Simulation summary

formula & case & method & remark & result \\
\hline
Sc diffusion along the Σ11 (113)[1-10] symmetric tilt grain boundary in fcc Rh & - & PBEsol & the same calculation in r2SCAN missed its lab check & energy of the substitutional Sc above the most stable state of Sc there 0.00 eV; energy of the pair of substitutional Sc and a vacancy on Rh sites above the most stable state of Sc there 0.90 eV \\
interfacial diffusion of Sc at the Rh(111)/α-quartz SiO$_2$(0001) coincidence interface with O termination & matched at 13:4 surface cells, rotated by 13.9°, SiO2 strained by -1.5% and -1.5% & RPBE & the same calculation in r2SCAN missed its lab check; an idealized interface; metastable, as the host can rebuild around the defect & energy of the substitutional Sc above the most stable state of Sc there 0.00 eV; energy of the pair of substitutional Sc and a vacancy on Rh sites above the most stable state of Sc there 0.20 eV; energy of the Sc interstitial or interstitialcy above the most stable state of Sc there 0.05 eV \\